Computed values

Sn3Zr5N (11-22) surface (P63/mcm)
functional: DFT-r2SCAN
surface formation energy: 1.47 J m⁻²

half-Heusler NiScSb (100) surface, spin-restricted
functional: DFT-r2SCAN
remark: may be polar
surface formation energy: 1.58 J m⁻²

Ba6Ga2O10 (100) surface (I4/m)
functional: DFT-r2SCAN
surface formation energy: 0.65 J m⁻²

AlFeMn (001) surface (P4/nmm)
functional: DFT-r2SCAN
surface formation energy: 2.02 J m⁻²

Si24Se47S (P1), (01-1) surface
functional: r2SCAN+rVV10
surface formation energy: 0.13 J m⁻²

Mg2ScSbO6 (R3), (11-26) surface
functional: DFT-r2SCAN
surface formation energy: 1.76 J m⁻²

Rb2WSe4 (rubidium tetraselenotungstate) (Pnma), (111) face
functional: r2SCAN+rVV10
surface formation energy: 0.25 J m⁻²

Ag2MgSiS4 (I-4), (112) surface
functional: DFT-r2SCAN
surface formation energy: 0.59 J m⁻²